According to r²SCAN, Zr4CuZn [P4/mcc] has a Zr 4d contribution to N(EF) in states per eV per Zr atom of 1.39, a Cu 3d contribution to N(EF) in states per eV per Cu atom of 0.19 and a Zn 3d contribution to N(EF) in states per eV per Zn atom of 0.025.
According to r²SCAN, EuNiIn2 [Cmcm] has a Eu 5d contribution to N(EF) in states per eV per Eu atom of 0.48, a Eu 4f contribution to N(EF) in states per eV per Eu atom of 0.96, a Ni 3d contribution to N(EF) in states per eV per Ni atom of 0.42, an In 5s contribution to N(EF) in states per eV per In atom of 0.046 and an In 5p contribution to N(EF) in states per eV per In atom of 0.40.